Simulation summary

Task: estimate the r2SCAN meta-GGA result for Y3ZnN (space group Pm-3m).
Answer: formation energy -0.92 eV/atom

In the lab, S (monoclinic, P21/c) shows a formation enthalpy of 0.3 kJ/mol (298 K, relative to rhombic S).
Q: What does r²SCAN+rVV10 give for S (space group R-3)?
A: The formation energy is 0.04 eV/atom.

Task: estimate the r²SCAN+U+rVV10 result for Ca3Fe3SbSi2O14 (space group P321).
Answer: formation energy -2.57 eV/atom

Q: What does r²SCAN+rVV10 give for Rb2Tl2Br5 (space group Ima2)?
A: The formation energy is -1.27 eV/atom.

Task: estimate the r²SCAN+rVV10 result for BaBi2 (space group Cmcm).
Answer: formation energy -0.79 eV/atom

Q: What does r2SCAN meta-GGA give for Ti4SiN2 (space group Cmcm)?
A: The formation energy is -1.43 eV/atom.

Task: estimate the r2SCAN meta-GGA result for Sc3GeN2 (space group P63/mmc).
Answer: formation energy -1.70 eV/atom

Q: What does r2SCAN meta-GGA give for Rh2NbGa (space group Fm-3m)?
A: The formation energy is -0.56 eV/atom.

Q: What does r2SCAN meta-GGA give for Zr6Co2N (space group P2_1/c)?
A: The formation energy is -0.57 eV/atom.

Q: What does r2SCAN meta-GGA give for Co2V2O7 (space group P2_1/c)?
A: The formation energy is -2.08 eV/atom.

Q: What does r2SCAN meta-GGA give for La2AlSi3 (space group Imm2)?
A: The formation energy is -0.72 eV/atom.

Q: What does r²SCAN+rVV10 give for Cs2Ag2HfS4 (space group P4_2/mcm)?
A: The formation energy is -1.24 eV/atom.

Task: estimate the r2SCAN meta-GGA result for Sc4Pb2C (space group I4/mmm).
Answer: formation energy -0.77 eV/atom

Task: estimate the r2SCAN meta-GGA result for LiPrAsH (space group P4/nmm).
Answer: formation energy -1.11 eV/atom

Q: What does r2SCAN meta-GGA give for InV2O6 (space group C2/m)?
A: The formation energy is -2.36 eV/atom.

Task: estimate the HSE06 hybrid DFT result for orthorhombic Ca2Sn.
Answer: formation energy -0.70 eV/atom